## NiAl (Pm-3m), step along [001] on the (110) surface, unreconstructed, one layer high, from the vicinal (430) surface with terraces 14.2 Å wide, lowest-energy edge termination in PBEsol at midway chemical potentials, whose least coordinated atom is Al with 8 neighbours, with 0.5 more Al atoms per period than the crystal and its terraces would have
RPBE on rescaled PBEsol geometries results
remark: the same calculation in r2SCAN+rVV10 missed its lab check
step formation energy per period at chemical potentials midway between the elemental limits: 307 meV
step formation energy β per unit length (chemical potentials halfway between the elemental limits): 105.2 meV/Å
E_step per period (Ni-rich, μ_Ni = μ of pure Ni): 629 meV
E_step per period (Al-rich, μ_Al = μ of pure Al): -15 meV

## Ir (iridium) (Fm-3m, No. 225), open [11-2] step on the (111) surface, obtained from the unreconstructed stepped (243) surface with single-layer steps and 8.1 Å terraces
r2SCAN+rVV10 on rescaled PBEsol geometries results
remark: this method missed its lab check
step energy per repeat unit along the edge: 1390 meV
step formation energy β per unit length: 295.0 meV/Å

## TiN (titanium mononitride) (Fm-3m, No. 225), [011] step on the (100) surface, single-height step on vicinal (5 -1 1) with 7.4 Å wide terraces, no reconstruction, PBEsol lowest-energy edge at midpoint chemical potentials, minimum coordination number 3 at N, 0.5 extra N atoms per repeat unit with respect to the bulk and terraces
r2SCAN+rVV10 on rescaled PBEsol geometries results
remark: this method missed its lab check
step formation energy per period at chemical potentials midway between the elemental limits: 887 meV
step formation energy β per unit length (chemical potentials halfway between the elemental limits): 296.3 meV/Å
E_step per period (Ti-rich, μ_Ti = μ of pure Ti): 1910 meV
E_step per period (N-rich, μ_N = μ of pure N): -136 meV

## NiSi2 (nickel disilicide), open [11-2] step on the (111) surface, fluorite structure, unreconstructed, full Si-Ni-Si trilayer termination, single-layer step on vicinal (132), terrace width 7.6 Å, second most stable edge in PBEsol at midpoint chemical potentials, lowest-coordinated edge atom 5-fold Si, 1 excess Si per period relative to bulk and terraces
LDA on rescaled PBEsol geometries results
remark: the same calculation in r2SCAN+rVV10 missed its lab check
step formation energy per period at chemical potentials midway between the elemental limits: 1272 meV
step formation energy β per unit length (chemical potentials halfway between the elemental limits): 193.7 meV/Å
E_step per period (Ni-rich, μ_Ni = μ of pure Ni): 1617 meV
E_step per period (Si-rich, μ_Si = μ of pure Si): 927 meV

## Ta (tantalum metal) (Im-3m, No. 229), [1-11] step on the (110) surface, obtained from the unreconstructed stepped (3 2 -1) surface with single-layer steps and 6.7 Å terraces
GGA-PBEsol results
remark: the same calculation in r2SCAN+rVV10 missed its lab check
step energy per repeat unit along the edge: 535 meV
step formation energy β per unit length: 188.3 meV/Å

## RuAl (ruthenium monoaluminide) (Pm-3m, No. 221), step running parallel to [011] on Al-terminated (100) terraces, unreconstructed, one layer high, from the vicinal (2 -1 1) surface with terraces 4.2 Å wide, third lowest-energy edge termination in PBEsol at midway chemical potentials, whose least coordinated atom is Ru with 8 neighbours, with 1 fewer Al atom per period than the crystal and its terraces would have
RPBE on rescaled PBEsol geometries results
remark: the same calculation in r2SCAN+rVV10 missed its lab check
step formation energy per period at chemical potentials midway between the elemental limits: 1986 meV
step formation energy β per unit length (chemical potentials halfway between the elemental limits): 464.9 meV/Å
E_step per period (Ru-rich, μ_Ru = μ of pure Ru): 1356 meV
E_step per period (Al-rich, μ_Al = μ of pure Al): 2615 meV

## Cu (copper) (Fm-3m, No. 225), open [11-2] step on the (111) surface, obtained from the unreconstructed stepped (243) surface with single-layer steps and 7.6 Å terraces
r2SCAN+rVV10 on rescaled PBEsol geometries results
remark: this method missed its lab check
step energy per repeat unit along the edge: 636 meV
step formation energy β per unit length: 145.3 meV/Å

## Al (Fm-3m), A step (close-packed, with a square microfacet) on the (111) surface, unreconstructed, one layer high, from the vicinal (112) surface with terraces 6.6 Å wide
GGA-PBEsol results
remark: the same calculation in r2SCAN+rVV10 missed its lab check; not converged with the slab's thickness or the k-mesh
step energy per repeat unit along the edge: 263 meV
step formation energy β per unit length: 92.5 meV/Å

## Rh (metallic rhodium) (Fm-3m, No. 225), [010] step on the (100) surface, obtained from the unreconstructed stepped (501) surface with single-layer steps and 9.4 Å terraces
r2SCAN+rVV10 on rescaled PBEsol geometries results
remark: this method missed its lab check
step energy per repeat unit along the edge: 448 meV
step formation energy β per unit length: 118.1 meV/Å

## Mo (molybdenum) (Im-3m, No. 229), step along the [01-1] direction, of the type produced by an offcut toward (111), on the (211)-oriented surface, obtained from the unreconstructed stepped (855) surface with single-layer steps and 11.7 Å terraces
r2SCAN+rVV10 on rescaled PBEsol geometries results
remark: this method missed its lab check; depends on the convention for the terraces' area, here their perpendicular projection
step energy per repeat unit along the edge: 362 meV
step formation energy β per unit length: 81.3 meV/Å

## CoSi2 (cobalt disilicide), open [11-2] step on the (111) surface, fluorite structure, unreconstructed, full Si-Co-Si trilayer termination, stoichiometric single-layer step on vicinal (132), terrace width 7.5 Å, second most stable edge in PBEsol at midpoint chemical potentials, lowest-coordinated edge atom 5-fold Si
r2SCAN+rVV10 on rescaled PBEsol geometries results
remark: this method missed its lab check
step energy per repeat unit along the edge: 1860 meV
step formation energy β per unit length: 286.2 meV/Å

## WSi2 (tungsten silicide), [3-31] step on the (110) surface, C11b structure, unreconstructed, one layer high, from the vicinal (3 2 -3) surface with terraces 5.7 Å wide
RPBE on rescaled PBEsol geometries results
remark: the same calculation in r2SCAN+rVV10 missed its lab check
step energy per repeat unit along the edge: 899 meV
step formation energy β per unit length: 113.4 meV/Å

## Ru (P63/mmc), step along [0001] on the (10-10) surface, unreconstructed, terrace ending in a close pair of planes, one layer high, from the vicinal (3-1-20) surface with terraces 6.7 Å wide, lowest-energy edge termination in PBEsol, whose least coordinated atom is Ru with 7 neighbours
r2SCAN+rVV10 on rescaled PBEsol geometries results
remark: this method missed its lab check; run without spin, though a magnetic state lies lower
step energy per repeat unit along the edge: 1148 meV
step formation energy β per unit length: 269.8 meV/Å